DFT results

[r²SCAN+rVV10] Hg2OS (space group P1, No. 1): mean atomic volume = 22 Å³/atom
[r²SCAN] AgBI4 (space group I-4, No. 82): computed smallest valence-to-conduction band separation at the same k-point = 3.36 eV
[HSE] K2TiAs2 (space group Ibam): computed smallest valence-to-conduction band separation at the same k-point = 0.93 eV, computed band gap including spin-orbit coupling = 0.93 eV
[r²SCANh] Zn2HfGeW2O12 (space group Pnc2, No. 30): formation energy from the elements = -2.3 eV per atom
[r²SCAN] VNiSi(11-21) slab (space group P-62m, No. 189): surface formation energy = 2.3 J/m²
[r²SCAN] VFeSi (space group Pnma): shear modulus of elasticity = 88 GPa, Young's modulus E = 225 GPa
[r²SCAN+rVV10] CuBi3 (space group Pnma, No. 62): mean atomic volume = 28 Å³/atom
[r²SCAN+rVV10] HfZnP (space group P21/m, No. 11): computed energy gap = 0.0 eV
[r²SCAN] LiCuFeNbO5 (space group C2): computed energy gap = 0.7 eV
[r²SCAN] spinel LiCo2O4: bulk modulus B = 164 GPa
[r²SCAN+rVV10] BiSbSe3 (space group R3m, No. 160): bulk modulus B = 34 GPa
[r²SCAN] Co2Ga (space group I4/mmm, No. 139): mean atomic volume = 12 Å³/atom
[r²SCAN] In2IrO6 (space group P42/mnm): shear modulus of elasticity = 62 GPa, Young's modulus E = 168 GPa
[r²SCAN+U+rVV10] CuO (space group R-3c, No. 167): formation energy from the elements = -0.7 eV per atom [experiment: CuO (monoclinic, C2/c): formation enthalpy -157.3 kJ/mol]
[r²SCAN] In2B3 (space group P21/c): mean atomic volume = 16 Å³/atom
[r²SCAN] Cd3ZnCr8S16 (space group P63mc, No. 186): density = 4.16 g/cm^3, E_hull (compound itself excluded from the hull) = 27 meV atom⁻¹, E_coh = 3.85 eV per atom
[r²SCAN] WGa9 (space group C2/m, No. 12): density = 6.84 g/cm^3, E_hull (compound itself excluded from the hull) = 46 meV atom⁻¹, E_coh = 3.35 eV per atom, electronic DOS g(EF) = 0.19 per eV per atom
[r²SCAN] Ti15CrGa8 (space group P-6m2, No. 187): bulk modulus B = 119 GPa
[r²SCAN] norbergite-type Al3BO6: magnetic moment per atom = 0.0 Bohr magnetons per atom
[r²SCAN+U] Ni2W2O9 (space group Cmc21, No. 36): resultant moment per magnetic site with spin orientations relaxed = 0.00 μB
[r²SCAN] beta-CuSCN (space group P63mc, No. 186): magnetic moment per atom = 0.0 Bohr magnetons per atom
[r²SCAN] BaYGaTe4 (space group Pnma): mean atomic volume = 39 Å³/atom
[r²SCAN+U] Ni7Fe22O40 (space group C2, No. 5): computed smallest valence-to-conduction band separation at the same k-point = 2.17 eV
[r²SCAN] TiMoPt2 (space group Cmcm, No. 63): formation energy from the elements = -0.7 eV per atom